Formula  Symmetry  Method  Result
Ti3ZnC  Pm-3m  r²SCAN  unscreened free-electron (Drude) plasma energy 3.45 eV; lowest bulk plasmon energy 16.21 eV; solar absorptance of an opaque sample 49 %; luminous transmittance T_lum for a 10 nm thin film 17 %; absorptive part ε2 of the interband dielectric function averaged from 800 to 2500 nm 13
Ca3GaPt8  R3m  r²SCAN  unscreened free-electron (Drude) plasma energy 3.83 eV; unscreened plasma energy (minimum over polarisation directions) 3.64 eV; solar absorptance of an opaque sample 40 %; luminous transmittance T_lum for a 10 nm thin film 21 %; hyperbolic bandwidth 0.00 eV; absorptive part ε2 of the interband dielectric function averaged from 800 to 2500 nm 36
Au3Cu2Pd4  C2/m  r²SCAN  unscreened free-electron (Drude) plasma energy 5.70 eV; unscreened plasma energy (minimum over polarisation directions) 4.97 eV; LSPR quality factor −ε′/ε″ (λ = 633 nm) 0.56; solar absorptance of an opaque sample 33 %; luminous transmittance T_lum for a 10 nm thin film 28 %; hyperbolic bandwidth 0.00 eV
Pd8SeSi2  C2/m  r²SCAN  unscreened free-electron (Drude) plasma energy 4.19 eV; unscreened plasma energy (minimum over polarisation directions) 3.28 eV; lowest bulk plasmon energy 17.04 eV; LSPR quality factor −ε′/ε″ (λ = 633 nm) 0.18; solar absorptance of an opaque sample 40 %; luminous transmittance T_lum for a 10 nm thin film 26 %
Ge2KZn2  I4/mmm  r²SCAN  unscreened free-electron (Drude) plasma energy 4.58 eV; unscreened plasma energy (minimum over polarisation directions) 4.04 eV; lowest bulk plasmon energy 12.78 eV; solar absorptance of an opaque sample 52 %; luminous transmittance T_lum for a 10 nm thin film 20 %; hyperbolic bandwidth 0.00 eV
Au3Sr2  R-3m  r²SCAN  unscreened free-electron (Drude) plasma energy 3.86 eV; lowest bulk plasmon energy 7.88 eV; LSPR quality factor −ε′/ε″ (λ = 633 nm) 1.1; solar absorptance of an opaque sample 41 %; luminous transmittance T_lum for a 10 nm thin film 57 %; hyperbolic bandwidth 0.00 eV
Mn2TaV  Pmma  r²SCAN  unscreened free-electron (Drude) plasma energy 4.40 eV; unscreened plasma energy (minimum over polarisation directions) 3.87 eV; lowest bulk plasmon energy 21.46 eV; solar absorptance of an opaque sample 43 %; luminous transmittance T_lum for a 10 nm thin film 17 %; hyperbolic bandwidth 0.00 eV
Ni5Pd3  P4/mmm  r²SCAN  unscreened free-electron (Drude) plasma energy 6.10 eV; unscreened plasma energy (minimum over polarisation directions) 5.34 eV; lowest bulk plasmon energy 8.29 eV; LSPR quality factor −ε′/ε″ (λ = 633 nm) 0.82; solar absorptance of an opaque sample 25 %; luminous transmittance T_lum for a 10 nm thin film 22 %